formula; symmetry; case; expt.; functional; result
matlockite (PbFCl); P4/nmm; at 2 GPa; "PbFCl (tetragonal, P4/nmm) at ambient pressure: density 7.05 g/cm³ (298 K); PbFCl (matlockite, P4/nmm) at ambient pressure: a = 4.09, c = 7.21 Å"; DFT-PBEsol; "lattice parameter a 4.029 angstrom; c-axis length 7.090 angstrom; theoretical density 7.551 g cm⁻³; mean distance to the closest neighbouring atom 2.679 angstrom; minimum first-shell distance around Pb 2.504 angstrom; longest Pb–X distance (X = first-shell neighbor) 2.504 angstrom"
Sc2GaAlO6; #146; -; -; DFT-PBEsol; "lowest optical phonon frequency at Γ (imaginary shown as negative) 196.3 cm⁻¹; average electronic part of the relative permittivity 4.414; long-wavelength refractive index n_∞ averaged over polarisation directions 2.101; linear birefringence (e-ray index minus o-ray index) -0.060"
HZO (HfZrO4); #11; +1.6% biaxial strain in the (001) plane; -; DFT-PBEsol; "energy difference ΔE with respect to the unstrained lattice 4.633 meV atom⁻¹; mean in-plane stress σ_∥ (positive = tensile) 4.427 GPa"
Ca3Mg3N4; P2/m; -; -; DFT-HSE06; calculated bandgap energy 1.19 eV